Simulation summary

Within HSE06, Lu on Hf's site next to Zr on Hf's site in monoclinic HfO2 (P21/c) (charge 0, spin 1/2, about C1 symmetry, nucleus: O with 3 Hf at 2.04 to 2.17 Å, 2.7 Å from the atom with the most spin) is found to have a ¹⁷O A_iso of -11.3 MHz, a ¹⁷O dipolar hyperfine coupling T (A∥ = a_iso + 2T) of -12.3 MHz, a nuclear quadrupole coupling constant of ¹⁷O of -1.45 MHz, a nuclear quadrupole coupling asymmetry η of 0.51, an atomic spin population (Voronoi partitioning) of 0.071 electrons and a site-projected net spin of s character (PAW sphere) of 0.002 electrons.

A Mn_Ba center in rhombohedral barium titanate (R3m, #160) was studied in DD-RSH-CAM (remark: less sure for a partly filled d or f shell; this method missed its lab check), where its (0/+) thermodynamic transition level above the valence band edge equals 2.46 eV, its (0/+) thermodynamic transition level below the conduction band edge equals 2.73 eV, its (−/0) thermodynamic transition level above the valence band edge equals 4.05 eV and its (−/0) thermodynamic transition level below the conduction band edge equals 1.15 eV.

the Si-containing symmetric tilt CSL boundary Σ13 (510)[001] in fcc-Al (solute coverage 0.82 atoms/nm²) was studied in RPBE (remark: the same calculation in r2SCAN missed its lab check), where its minimum segregation energy over all sites, relative to the most stable bulk Al site (negative if bound) equals -0.34 eV.

SiH3CH3* → SiH2CH3* + H* on Ni/Si-terminated NiSi(111) with 1.9 EtCp/nm² preadsorbed (A = 1.54 nm²) was studied in RPBE//rev-vdW-DF2 (remark: no saddle was found on the path; the top lies below the separated reactants or products), where its maximum of the proposed path's energy profile (separately adsorbed products set to zero) equals 1.35 eV.

A P_i center in C-type lanthanum oxide was studied in DD-RSH-CAM (remark: a lower state may be missing; r2SCAN misplaces the host's 4f levels; the host's gap may be too wide; this method missed its lab check), where its (+/3+) thermodynamic transition level above the valence band edge equals 4.15 eV, its (+/3+) thermodynamic transition level below the conduction band edge equals 2.06 eV, its (−/+) thermodynamic transition level above the valence band edge equals 4.30 eV, its (−/+) thermodynamic transition level below the conduction band edge equals 1.92 eV, its (3−/−) thermodynamic transition level above the valence band edge equals 4.58 eV and its (3−/−) thermodynamic transition level below the conduction band edge equals 1.64 eV.

An N atom (in C4H12N2Zr; bonded to 2 C and Zr, and to Ga of the surface) of the adsorbed product of the step O-H* + O-Zr(NMe2)3* → (O)2Zr(NMe2)2* + HNMe2 (earlier: Zr(NMe2)4 binds at O-H and loses NMe2 as HNMe2) on amorphous InGaZnO4 with 6.9 OH groups/nm² (adsorption density 0.86 nm⁻²) was studied in r2SCAN ΔSCF on r2SCAN+rVV10 geometries (remark: its lab check passed, but had no case like this; one small patch, and a learned potential made the glass; the surface is metastable, as it has a lower form; the product may have lower forms), where its E_B(N 1s) (adsorbate-free surface E_vac = 0, calibrated to one experimental line) equals 403.15 eV.

A La_Ta center in hexagonal tantalum nitride (TaN) (P-62m, #189) (lowest-energy inequivalent site, rich limits bounded by the elemental phases or spontaneous vacancy formation, competing compounds not considered) was studied in optB86b-vdW on r2SCAN geometries (remark: not checked against measurements; may not be converged with the cell's size), where its solution energy of La under Ta-rich conditions, relative to bulk La equals 1.68 eV and its solution energy of La under N-rich conditions, relative to bulk La equals -1.00 eV.

Within CCSD(T)//ωB97X-D3(BJ), the gas-phase dissociation MoCpCl(CO) → MoCl(CO) + Cp (remark: not checked against measurements; some of this molecule's thresholds have a large triples correction) is found to have an energy required to break the bond at T = 0 K of 3.97 eV.

thermal ALD of CoSi2 on Co/Si-terminated CoSi2(110) from Co(EtCp)2, then SiHCl3, then H2 (doses: 10 Pa for 2 s then 100 Pa for 10 s then 100 Pa for 10 s, with 5 s purges) was studied in a mean-field microkinetic model on rev-vdW-DF2 (worse than guessing on published processes) (remark: this model missed its lab check; growth from the precursor alone may be false; the model has no sink for the precursor's carbon, so any that stays limits growth; some by-products' volatility is assumed; no growth of CoSi2, with solid C favoured; that may be false, as this functional puts deposition too far uphill), where its net GPC (Co, 300 °C) equals 0.0061 atoms/nm², its net GPC (Si, 300 °C) equals 0.00 atoms/nm², its net GPC (Co, 400 °C) equals 0.065 atoms/nm² and its net GPC (Si, 400 °C) equals 0.031 atoms/nm².

An In atom (neighbours O at 2.08, 2.08, 2.21, 2.24, 2.32 and 2.45 Å; nearest metal Zn at 2.96 Å; 7.18 Å from the defect) at an O vacancy holding one H (charge 0; as H on metal; the missing O was bonded to 2 Ga and 1 Zn; nearest metals Ga at 1.5 Å, Zn at 2.0 Å, In at 3.0 Å, Zn at 3.2 Å and Zn at 3.3 Å) in a-In–Ga–Zn–O with cation ratio In:Ga:Zn = 1:1:2 was studied in LAK on r2SCAN geometries (remark: a learned potential made the glass; this form is never the stable one in HSE06), where its spin-up minus spin-down s-electron count in the atomic PAW sphere equals 0.002 electrons, its l = 1 projected spin population in the atom's PAW augmentation sphere equals 0.002 electrons and its d-projected spin population within the atomic PAW sphere equals 0.001 electrons.

Within ωB97M-V/C-PCM//B3LYP-D4, HF2⁻-induced splitting of AlCl2(H2O)-NHAl(OH)2(H2O) (AlN model cluster) at its Al–N bond under aqueous conditions (with 3 extra explicit water molecules and 1 M etchant, route where the new group first attaches to the metal) (remark: this method missed its lab check; the change with temperature is unreliable; the metal has fewer neighbors than in many solids, so may react far more easily than its film; the metal may hold too few waters; ωB97M-V's barriers on metals are below measured ones; forms with a further bridge, which can be much lower, were left out) is found to have a common logarithm of the transition-state theory (TST) rate per bond per second in 1 molar etchant at 80 °C of 7.5.

Within r2SCAN-D4//ωB97X-D3(BJ), the gas-phase dissociation Ir(iPr-amd)(C2H4) → Ir(C2H4) + iPr-amd (iPr-amd: N,N'-diisopropylacetamidinato) (remark: not checked against measurements) is found to have an energy required to break the bond at T = 0 K of 3.70 eV.

Within r²SCAN, an O atom (bonded to 3 Ga; 3.86 Å from the defect) at interstitial H (charge -1; as H on metal; nearest metals Zn at 1.6 Å, Ga at 1.9 Å, Ga at 2.7 Å, Zn at 2.7 Å and Zn at 3.6 Å) in a-In–Ga–Zn–O with cation ratio In:Ga:Zn = 1:3:2 (remark: not checked against measurements; a learned potential made the glass; usually not the lowest form at this charge; without the cell's charged background, about 0.2 eV higher per unit of positive charge; with the core hole its sign may differ) is found to have an initial-state oxygen 1s core-electron binding energy minus its mean value in the film without defects of 0.20 eV and an O 1s binding energy shift in the initial-state approximation, relative to the same atom without the defect of -0.53 eV.

Within r2SCAN+rVV10//rev-vdW-DF2, HCOOH* → HCOO* + H* on Ru(10-15) with 2.4 Me-amd per nm² (1.69 nm² cell, Me-amd: N,N'-dimethylacetamidinate) (remark: the same calculation in rev-vdW-DF2 missed its lab check on clean surfaces' barriers; the clean surface's cell may differ in width) is found to have a change in transition-state energy from the clean surface, with both energies relative to the gas of 0.30 eV.

Within HISS, a Rh_In center in c-indium oxide (indium site having 6 oxygen neighbours, mean distance 2.18 Å, excess of spin-up over spin-down worth 2 μB at charge +2 and 1 μB at charge +1) (remark: such values missed their lab check) is found to have an emission FWHM at 0 K for electron capture in charge state +2 of 0.51 eV.

Vacancy-mediated migration of beryllium in cubic OsAl (Pm-3m, #221) (replacing osmium, with an osmium-site vacancy as its partner) was studied in optB86b-vdW on r2SCAN geometries (remark: not checked against measurements; an upper bound; activation energies built on it missed their lab check), where its E_m (3D) equals 2.75 eV and its highest transition-state energy among the impurity hops, referenced to the ground-state impurity–vacancy complex equals 2.38 eV.

Within LAK on r2SCAN geometries, an O atom (of a hydroxyl; neighbours In at 2.15 Å (which has 5 O), In at 2.20 Å (6 O), In at 2.25 Å (6 O); H at 0.986 Å; 0.99 Å from the defect) at interstitial H (charge +1; as a hydroxyl; nearest metals In at 2.5 Å, In at 2.7 Å, Ga at 2.7 Å, In at 2.7 Å and In at 2.9 Å) in a-InGaO (In:Ga = 2:1) (remark: such values missed their lab check; a learned potential made the glass) is found to have a ¹⁷O NMR quadrupolar coupling parameter C_Q of -5.50 MHz and an asymmetry parameter of the nuclear quadrupole interaction of 0.25.

SiH4* dissociation to SiH3* and H* on the Co/Si-terminated CoSi(100) surface with 13.7 preadsorbed Si atoms per nm² (A = 1.17 nm²) was studied in rev-vdW-DF2 (remark: this method missed its lab check on clean surfaces' barriers; it binds differently on the clean surface; the clean surface's value is doubtful), where its change in transition-state energy from the clean surface, with both energies relative to the gas equals 1.39 eV.

Within ωB97M-V/C-PCM//B3LYP-D4, H2F3⁻-induced splitting of Si(CH3)2(NH2)-NHSiH3 (SiCN model cluster) at its Si–N bond under aqueous conditions (with 3 extra explicit water molecules and 1 M etchant, via an associative route) (remark: this method missed its lab check; the change with temperature is unreliable; probably overstates the barrier, as another protonated group would leave first; ωB97M-V's Si-N barriers are far below those from measured etch rates) is found to have a common logarithm of the transition-state theory (TST) rate per bond per second in 1 molar etchant at 80 °C of 4.5.

the CH3OH* → CH3* + OH* elementary step on iridium (111) with 3.1 acac ligands per square nanometre (1.61 nm² cell, acac: acetylacetonate) was studied in rev-vdW-DF2 (remark: this method missed its lab check on clean surfaces' barriers; the layer has a lower arrangement that the search missed; the search may have missed a lower arrangement of the layer; only an estimate, as no saddle converged; it binds differently on the clean surface; the clean surface's cell may differ in width), where its change in transition-state energy from the clean surface, with both energies relative to the gas equals -0.38 eV.

A nearest-neighbor Ta_Hf–Al_Zr pair in ordered Hf0.5Zr0.5O2 (Pc, #7) (polar orthorhombic phase, Hf and Zr in alternate (001) planes, charge +1, spin 1/2, about C1 symmetry, nucleus: Hf with 7 O at 2.01 to 2.32 Å, 2.32 Å from the atom with the most spin) was studied in HSE06 (remark: hardly checked against measurements for such a metal; a lower, rearranged state exists; the isotropic part lacks core polarization), where its smallest-magnitude principal value of the ¹⁷⁷Hf hyperfine tensor equals -10.6 MHz, its ¹⁷⁷Hf principal hyperfine coupling constant (middle by magnitude) equals -10.8 MHz and its ¹⁷⁷Hf principal hyperfine coupling constant (largest in magnitude) equals -11.3 MHz.

The reaction H2O(g) → O(surface) + H2(g) on O-covered Au(111) at a coverage of 3.4 O atoms/nm², starting from the clean surface (cell area 0.87 nm²) was studied in RPBE//r2SCAN+rVV10 (remark: r2SCAN+rVV10 missed its lab check; a rebuilt layer, which a real surface needn't reach), where its ΔE_r averaged over coverage from 0 to this value equals 2.62 eV.

Within r2SCAN-D4/SMD//B3LYP-D4, the aqueous cleavage of the Si-N bond of SiF3-NHSi(CH3)3 (a cluster model of SiCN) by HF2⁻ (3 further explicit waters, etchant at 1 mol/L, associative path) (remark: this method missed its lab check; in ωB97M-V/SMD it lies below a neighboring minimum, so is no barrier from that side) is found to have a free energy of TS1 (Si–F formation with H transfer) relative to the isolated reactants at 25 °C of 25.4 kJ/mol.

Within LAK on r2SCAN+rVV10 geometries, 2H-phase MoS2 (P63/mmc) with 2.08% Sb-for-S substitution (dopant concentration 7.7×10²⁰ cm⁻³) (layered bulk, neutral dopants in a periodic supercell, undoped r2SCAN+rVV10 lattice parameters, without SOC) (remark: not checked against measurements) is found to have a height of the K conduction valley above the conduction band minimum, undoped host of 0.039 eV and a change on doping in the energy of the conduction valley at K relative to the band edge of 0.055 eV.